Computed values

Formula; Symmetry; System; Theory; Remark; Result
α-Al2O3; R-3c; interstitial C, net spin 0 μB at charge +4 and 1 μB at charge +3, in a metastable form at charge +4; HSE06 hybrid DFT; "the same atoms are lower as another defect; an unsure charge correction"; "mass-weighted displacement ΔQ between charge states +4 and +3 1.79 amu^½ Å; max. atomic displacement, +4/+3 0.28 angstrom"
monoclinic HfO2; P21/c; Cu on Hf's site, net spin 2 μB at charge +1 and 1 μB at charge 0; DD-r²SCAN; "the same atoms are lower as another defect; the spin is unsure"; "mass-weighted displacement ΔQ between charge states +1 and 0 3.26 amu^½ Å; max. atomic displacement, +1/0 0.18 angstrom"
InGaZnO4; P2/m; Li on Zn's site next to a vacancy of In, with its cations ordered, on the In site with 6 O neighbours at a mean 2.19 Å, net spin 2 μB at charge -2 and 1 μB at charge -3; HISS; "one charge is never the lowest (negative U); the pair isn't bound at some charges"; "mass-weighted displacement ΔQ between charge states -2 and -3 3.17 amu^½ Å; max. atomic displacement, -2/-3 0.20 angstrom"
an O vacancy near the interface of Hf0.5Zr0.5O2/SiO2 on Si(001); -; 0.1 Å into the amorphous Hf0.5Zr0.5O2 from interface 3, the second interface of SiO2 with Hf0.5Zr0.5O2, at a site bonded to 1 Si + 1 Zr; HSE06 hybrid DFT; "one site in one model; a metastable level; a lower structure may be missing; this method missed its lab check; includes rebonding"; mass-weighted displacement ΔQ between charge states +2 and +1 15.8 amu^½ Å
silicon; -; Ge-vacancy complex, total magnetic moment 1 μB for q = +1 and 0 μB for q = 0; DD-r²SCAN; the spin is unsure; "mass-weighted displacement ΔQ between charge states +1 and 0 6.24 amu^½ Å; max. atomic displacement, +1/0 0.40 angstrom"
beta-silicon nitride; P6_3/m, No. 176; Fe at an interstitial site, total magnetic moment 4 μB for q = +2 and 3 μB for q = +1; HISS; -; "mass-weighted displacement ΔQ between charge states +2 and +1 0.79 amu^½ Å; max. atomic displacement, +2/+1 0.06 angstrom"
α-quartz silica; P3_221, No. 154; S incorporated on the O sublattice next to an O monovacancy, total magnetization (μB): 1 for q = +1, 0 for q = 0, metastable minimum for q = 0; HSE06 hybrid DFT; one charge is never the lowest (negative U); "mass-weighted displacement ΔQ between charge states +1 and 0 2.66 amu^½ Å; max. atomic displacement, +1/0 0.38 angstrom"
gallium nitride; -; Ru incorporated on the Ga sublattice, total magnetization (μB): 1 for q = 0, 2 for q = -1, metastable minimum for q = -1; DD-r²SCAN; a lower electronic state was found; "mass-weighted displacement ΔQ between charge states 0 and -1 1.95 amu^½ Å; max. atomic displacement, 0/-1 0.18 angstrom"
interstitially incorporated H close to where an amorphous HfO2 film meets a single layer of WSe2; -; 0.4 Å into the monolayer WSe2 from interface 1, bonded to 1 O at charge +1, bonded to 1 Hf at charge -1; HSE06+D3(BJ); "one site in one model; its depth differs with its charge; this method missed its lab check; includes rebonding"; mass-weighted displacement ΔQ between charge states +1 and -1 16.1 amu^½ Å
4H-silicon carbide; -; Mg incorporated on the Si sublattice, Si(k) site, total magnetization 1 μ_B (q = -1) and 0 μ_B (q = -2); r2SCAN meta-GGA; -; "mass-weighted displacement ΔQ between charge states -1 and -2 0.61 amu^½ Å; max. atomic displacement, -1/-2 0.05 angstrom"
an O dangling bond (backed by two Al) near the interface of amorphous Al2O3 on monolayer MoS2; -; 1.2 Å into the amorphous Al2O3 from interface 1; HSE06+D3(BJ); "one site in one model; a metastable level; the defect moves or rebonds away from this site; includes a wider rearrangement of the stack; not converged with the cell's size; its depth differs with its charge; this method missed its lab check; includes rebonding"; mass-weighted displacement ΔQ between charge states +1 and 0 72.1 amu^½ Å
zinc-blende SiGe; F-43m; Co on Si's site, an ordered alloy, net spin 1 μB at charge 0 and 2 μB at charge -1; HSE06 hybrid DFT; may be a broken-symmetry spin state; "mass-weighted displacement ΔQ between charge states 0 and -1 1.93 amu^½ Å; max. atomic displacement, 0/-1 0.08 angstrom"
β-gallium oxide; C2/m, No. 12; C at an interstitial site, total magnetic moment 1 μB for q = -1 and 0 μB for q = -2; HISS; -; "mass-weighted displacement ΔQ between charge states -1 and -2 2.14 amu^½ Å; max. atomic displacement, -1/-2 0.14 angstrom"
germanium; -; Os on a lattice site, total magnetic moment 0 μB for q = 0 and 1 μB for q = -1; HSE06 hybrid DFT; -; "mass-weighted displacement ΔQ between charge states 0 and -1 2.73 amu^½ Å; max. atomic displacement, 0/-1 0.12 angstrom"
interstitial H near the interface of SiO2 on the polar faces of 4H-SiC; -; 4.1 Å into the amorphous SiO2 from interface 2, the C face, (000-1), of 4H-SiC against SiO2, bonded to 1 O at charge +1, bonded to 1 Si at charge -1; HSE06 hybrid DFT; "one site in one model; one charge is only metastable; this method missed its lab check; includes rebonding"; mass-weighted displacement ΔQ between charge states +1 and 0 4.5 amu^½ Å
cubic indium oxide; -; Fe incorporated on the In sublattice, In site type: 6 × O at mean 2.18 Å, spin polarization 3 μB at q = +2 and 4 μB at q = +1, metastable minimum used for q = +1; DD-r²SCAN; -; "mass-weighted displacement ΔQ between charge states +2 and +1 2.26 amu^½ Å; max. atomic displacement, +2/+1 0.24 angstrom"